First-principles data

| Crystal | Case | Functional | Remark | Result |
|---|---|---|---|---|
| α-cristobalite SiO2(101) with 4.9 single silanols per nm² | etch step (*O)SiF3 + PF5(g) → *OPF4 + SiF4(g) (PF5 breaking the last Si-O back bond; once the site has reacted with 2 HF), 1.63 nm² cell | r2SCAN+rVV10 | - | highest occupied level of the slab (before the step, relative to vacuum) -8.26 eV; lowest unoccupied level of the slab (before the step, relative to vacuum) -1.62 eV; highest occupied level of the slab (after the step, with any gaseous product gone, relative to vacuum) -8.16 eV; lowest unoccupied level of the slab (after the step, with any gaseous product gone, relative to vacuum) -1.54 eV |
| NH2/NH-terminated β-Si3N4(0001) (6.0/6.0 per nm²) after swapping 6.0 NH2 per nm² for F | surface area of 1.50 nm² per cell | r2SCAN+rVV10 | - | highest occupied level of the slab (relative to vacuum) -6.25 eV; lowest unoccupied level of the slab (relative to vacuum) -1.59 eV |
| Si0.5Ge0.5(100)-(2×1):F (one F per dimer atom) | etch step (*Si)SiF3 → *SiF + SiF2(g) (SiF2 leaving; once the site has reacted with 2 F2), at the Si that starts bonded to F at 1.56, F at 1.58, F at 1.59 and Si at 2.34 Å, whose 1.59 Å bond breaks, whose 2.34 Å bond breaks, 1.22 nm² cell | r2SCAN+rVV10 | its k-points omit Γ, so the gap may be too wide; one random arrangement of the alloy | highest occupied level of the slab (before the step, relative to vacuum) -7.15 eV; lowest unoccupied level of the slab (before the step, relative to vacuum) -5.51 eV |
| Si(100)-(2×1), with one Cl on each dimer atom | etch step (*Si)2(*SiCl)SiCl + CF2(g) → (*Si)2SiCl-CF2-*SiCl (CF2 inserting into the Si-Si dimer bond), 1.18 nm² cell | r2SCAN+rVV10 | its k-points omit Γ, so the gap may be too wide | highest occupied level of the slab (before the step, relative to vacuum) -6.21 eV; lowest unoccupied level of the slab (before the step, relative to vacuum) -4.71 eV; highest occupied level of the slab (after the step, with any gaseous product gone, relative to vacuum) -6.36 eV; lowest unoccupied level of the slab (after the step, with any gaseous product gone, relative to vacuum) -4.78 eV |
| (10-14)-oriented MgCl2 surface | surface area of 1.56 nm² per cell | r2SCAN+rVV10 | - | highest occupied level of the slab (relative to vacuum) -7.84 eV; lowest unoccupied level of the slab (relative to vacuum) -1.73 eV |
| OH-terminated amorphous HfO2 (6.7 nm⁻² initially) after OH-to-Cl exchange of 3.3 nm⁻² | surface area of 1.20 nm² per cell | HSE06//r2SCAN+rVV10 | a rebuilt layer, which a real surface needn't reach; one patch of a glass that a learned potential made | highest occupied level of the slab (relative to vacuum) -7.75 eV; lowest unoccupied level of the slab (relative to vacuum) -2.47 eV |
| clean Si(001)-2×1, strained by −1.5% in its plane | neutral C atom on Si's site, in-plane supercell area of 2.29 nm² | r2SCAN+rVV10 | its k-points omit Γ, so the gap may be too wide | highest occupied level of the slab (with C in the top atomic layer, relative to vacuum) -5.27 eV; lowest unoccupied level of the slab (with C in the top atomic layer, relative to vacuum) -4.66 eV; highest occupied level of the slab (with C in the second atomic layer, relative to vacuum) -5.31 eV; lowest unoccupied level of the slab (with C in the second atomic layer, relative to vacuum) -4.73 eV |